compound  system  functional  remark  result
β-Si$_{3}$N$_{4}$(0001) (6.0 NH$_{2}$/nm², 6.0 NH/nm²)  C atom (in a molecule with no bond to the surface; bonded to 3 H and C; one of 6 alike) of intact adsorbed W(NtBu)2(NMe2)2, coverage 0.67 per nm²  r2SCAN ΔSCF on r2SCAN+rVV10 geometries  its lab check passed, but had no case like this  C 1s binding energy (referenced to the vacuum level of the adsorbate-free surface, calibrated to one measured line) 289.08 eV
clean Rh(111) surface  C atom (in C3NiO3; bonded to O and Ni) of the adsorbed product of the step Ni(CO)4 → Ni(CO)3* + CO*, coverage 1.01 per nm²  r2SCAN ΔSCF on r2SCAN+rVV10 geometries  its lab check passed, but had no case like this; the product may have lower forms  C 1s core-level binding energy (CLBE, Fermi-level reference, aligned to one measured peak) 285.91 eV
clean Cu(111) surface  C atom (bonded to 3 H and S; one of 2 alike) of intact adsorbed Me2S2, coverage 1.14 per nm²  RPBE ΔSCF on r2SCAN+rVV10 geometries  its lab check passed, but had no case like this; at best metastable, as a reacted form is lower  C 1s core-level binding energy (CLBE, Fermi-level reference, aligned to one measured peak) 285.46 eV
clean m-HfO$_{2}$($\bar{1}$11)  C atom (bonded to 3 H and C; 2.1 Å above the adsorbate-free surface's top heavy atom; one of 2 alike) of intact adsorbed SiH3(NiPr2), coverage 0.76 per nm²  HSE06 ΔSCF on r2SCAN+rVV10 geometries  its lab check passed, but had no case like this; at best metastable, as a reacted form is lower  C 1s binding energy (referenced to the vacuum level of the adsorbate-free surface, calibrated to one measured line) 290.00 eV
α-cristobalite SiO2(101) with 4.9 single silanols per nm²  C atom (in C4H13MoN2O; bonded to 3 H and N; one of 4 alike) of the adsorbed product of the step O-Mo(NMe2)3* + H2O → O-Mo(NMe2)2(OH)* + HNMe2 (earlier: Mo(NMe2)4 binds at O-H and loses NMe2 as HNMe2), coverage 0.61 per nm²  r2SCAN ΔSCF on r2SCAN+rVV10 geometries  its lab check passed, but had no case like this; not fully relaxed in its magnetic state; the product may have lower forms  C 1s binding energy (referenced to the vacuum level of the adsorbate-free surface, calibrated to one measured line) 291.00 eV
pristine GaAs(110)  C atom (bonded to 3 H and C; 2.9 Å above the adsorbate-free surface's top heavy atom; one of 2 alike) of intact adsorbed AlEt3, coverage 0.74 per nm²  r2SCAN ΔSCF on r2SCAN+rVV10 geometries  its lab check passed, but had no case like this; partly dissociated, with a bond stretched by over 18%  C 1s binding energy (referenced to the vacuum level of the adsorbate-free surface, calibrated to one measured line) 289.55 eV
clean Ti(0001) surface  C atom (in CHO2; bonded to H and 2 O, and to 2 Ti of the surface) of reacted HCOOH (split into CHO2 (on Ti) and H (on Ti)), coverage 0.84 per nm²  RPBE ΔSCF on r2SCAN+rVV10 geometries  its lab check passed, but had no case like this; other products may be lower  C 1s core-level binding energy (CLBE, Fermi-level reference, aligned to one measured peak) 286.83 eV
SH- and H-passivated Ge(100)-2×1 (one of each per dimer, SH lining one side of the row and H the other)  C atom (in C2H5Zn; bonded to 3 H and C) of the adsorbed product of the step S-H* + ZnEt2 → S-ZnEt* + C2H6, coverage 0.78 per nm²  PBEsol ΔSCF on r2SCAN+rVV10 geometries  its lab check passed, but had no case like this; the product may have lower forms  C 1s binding energy (referenced to the vacuum level of the adsorbate-free surface, calibrated to one measured line) 289.35 eV
clean m-ZrO$_{2}$($\bar{1}$11)  C atom (in C3H7O; bonded to H, O and 2 C) of reacted Ti(OiPr)4 (split into C9H21O3Ti (on O and Zr) and C3H7O (on Zr)), coverage 0.56 per nm²  r2SCAN ΔSCF on r2SCAN+rVV10 geometries  its lab check passed, but had no case like this; other products may be lower  C 1s binding energy (referenced to the vacuum level of the adsorbate-free surface, calibrated to one measured line) 291.07 eV
wurtzite ZnO(10$\bar{1}$0) face after fluorination to 11.9 F atoms per nm²  C atom (in C5HF6O2; bonded to H and 2 C) of reacted hexafluoroacetylacetone (enol) (split into C5HF6O2 (on Zn) and H (on O)), coverage 0.75 per nm²  PBEsol ΔSCF on r2SCAN+rVV10 geometries  its lab check passed, but had no case like this; the surface is metastable, as it has a lower form; other products may be lower  C 1s binding energy (referenced to the vacuum level of the adsorbate-free surface, calibrated to one measured line) 290.97 eV
clean (010) surface of β-Ga$_{2}$O$_{3}$  C atom (bonded to H and 2 C; one of 3 alike) of intact adsorbed pyridine, coverage 0.73 per nm²  r2SCAN ΔSCF on r2SCAN+rVV10 geometries  its lab check passed, but had no case like this; the surface is metastable, as it has a lower form  C 1s binding energy (referenced to the vacuum level of the adsorbate-free surface, calibrated to one measured line) 291.53 eV
am-Al$_{2}$O$_{3}$ with a surface OH concentration of 7.2 per nm²  C atom (bonded to 3 H and C; one of 8 alike) of intact adsorbed Ti(OiPr)4, coverage 0.45 per nm²  r2SCAN ΔSCF on r2SCAN+rVV10 geometries  its lab check passed, but had no case like this; one small patch, and a learned potential made the glass; the surface is metastable, as it has a lower form; a bond of the surface opens  C 1s binding energy (referenced to the vacuum level of the adsorbate-free surface, calibrated to one measured line) 290.12 eV
bare Si$_{0.5}$Ge$_{0.5}$(100) in the p(2×2) buckled-dimer reconstruction  C atom (in CH3; bonded to 3 H, and to Si of the surface) of reacted AlMe2Cl (split into CH3AlCl (on Ge and Si) and CH3 (on Si)), coverage 0.82 per nm²  HSE06 ΔSCF on r2SCAN+rVV10 geometries  its lab check passed, but had no case like this; one random arrangement of the alloy; other products may be lower  C 1s binding energy (referenced to the vacuum level of the adsorbate-free surface, calibrated to one measured line) 288.82 eV
clean Ru(0001) surface  C atom (bonded to H, 2 C and Hf; one of 5 alike) of intact adsorbed HfCp2Cl2, coverage 0.99 per nm²  PBEsol ΔSCF on r2SCAN+rVV10 geometries  its lab check passed, but had no case like this; partly dissociated, with a bond stretched by over 18%  C 1s core-level binding energy (CLBE, Fermi-level reference, aligned to one measured peak) 284.45 eV
pristine MgO(100)  C atom (bonded to O and Mo, and to O of the surface) of intact adsorbed Mo(CO)6, coverage 0.71 per nm²  r2SCAN ΔSCF on r2SCAN+rVV10 geometries  its lab check passed, but had no case like this; a bond of the surface opens; less sure, as electrons probably drifted into a level that the hole pulls down  C 1s binding energy (referenced to the vacuum level of the adsorbate-free surface, calibrated to one measured line) 291.43 eV
clean c-TaN(100) with a distorted structure  C atom (bonded to O and 2 C, and to Ta of the surface) of intact adsorbed acetone, coverage 0.65 per nm²  RPBE ΔSCF on r2SCAN+rVV10 geometries  its lab check passed, but had no case like this; the thin slab distorts; the surface is metastable, as it has a lower form; the slab is probably too thin, so it may be 0.4 eV off  C 1s core-level binding energy (CLBE, Fermi-level reference, aligned to one measured peak) 285.01 eV
am-Ta$_{2}$O$_{5}$ with a surface OH concentration of 4.7 per nm²  C atom (in C5H16NSi, which has no bond to the surface; bonded to 3 H and N; C-N 1.48 Å) of reacted SiMe3(NMe2) (turned into C5H16NSi (with H from the slab, with no bond to the surface)), coverage 0.79 per nm²  PBEsol ΔSCF on r2SCAN+rVV10 geometries  its lab check passed, but had no case like this; one small patch, and a learned potential made the glass; the surface is metastable, as it has a lower form; other products may be lower  C 1s binding energy (referenced to the vacuum level of the adsorbate-free surface, calibrated to one measured line) 291.86 eV
bare 4H-SiC(11-20)  C atom (bonded to H and 2 C; one of 2 alike) of intact adsorbed aniline, coverage 0.93 per nm²  r2SCAN ΔSCF on r2SCAN+rVV10 geometries  -  C 1s binding energy (referenced to the vacuum level of the adsorbate-free surface, calibrated to one measured line) 289.69 eV; C 1s core-level shift with respect to the substrate line 1.88 eV; initial-state component of the C 1s binding energy shift with respect to the substrate line 1.08 eV; C 1s XPS shift due to final-state effects, measured from the substrate's own peak 0.80 eV
clean Pd(111) surface  C atom (bonded to O and 2 C, and to Pd of the surface; C-O 1.32 Å, C-C 1.46 to 1.51 Å, C-surface Pd 2.19 Å) of intact adsorbed acetylacetone (enol), coverage 0.95 per nm²  PBEsol ΔSCF on r2SCAN+rVV10 geometries  its lab check passed, but had no case like this  C 1s core-level binding energy (CLBE, Fermi-level reference, aligned to one measured peak) 285.60 eV
Si(111), with one Cl on each top Si atom  C atom (in C4H10AlO; bonded to 3 H and Al) of reacted AlMe2(OiPr) (split into C4H10AlClO (with Cl from the slab, with no bond to the surface) and CH3 (on Si)), coverage 0.87 per nm²  r2SCAN ΔSCF on r2SCAN+rVV10 geometries  its lab check passed, but had no case like this; other products may be lower  C 1s binding energy (referenced to the vacuum level of the adsorbate-free surface, calibrated to one measured line) 288.90 eV
bare (100) face of diamond, reconstructed 2×1 with symmetric dimers  surface C atom (bonded to H and 3 C; 0.1 Å above the adsorbate-free surface's top heavy atom) beside reacted SiH4 (split into SiH3 (on C) and H (on C)), coverage 0.99 per nm²  HSE06 ΔSCF on r2SCAN+rVV10 geometries  its lab check passed, but had no case like this; other products may be lower  C 1s binding energy (referenced to the vacuum level of the adsorbate-free surface, calibrated to one measured line) 290.58 eV; C 1s core-level shift with respect to the substrate line -0.42 eV
clean Mo(110) surface  C atom (bonded to 2 H and 2 C) of intact adsorbed CpH, coverage 0.89 per nm²  r2SCAN ΔSCF on r2SCAN+rVV10 geometries  its lab check passed, but had no case like this  C 1s core-level binding energy (CLBE, Fermi-level reference, aligned to one measured peak) 284.90 eV
clean W(110) surface  C atom (in C11H10Co2O5; bonded to O and Co, and to 4 W of the surface) of the adsorbed product of the step CCTBA → CO* + C11H10Co2O5* (CCTBA dissociates at its Co-C bond), coverage 0.88 per nm²  PBEsol ΔSCF on r2SCAN+rVV10 geometries  its lab check passed, but had no case like this; the product may have lower forms  C 1s core-level binding energy (CLBE, Fermi-level reference, aligned to one measured peak) 284.77 eV
clean Pt(111) surface  C atom (in C2H5Zn; bonded to 3 H and C) of the adsorbed product of the step ZnEt2 → ZnEt* + Et*, coverage 0.94 per nm²  RPBE ΔSCF on r2SCAN+rVV10 geometries  its lab check passed, but had no case like this; the program warned about the relaxation's electronic state; the product may have lower forms  C 1s core-level binding energy (CLBE, Fermi-level reference, aligned to one measured peak) 283.78 eV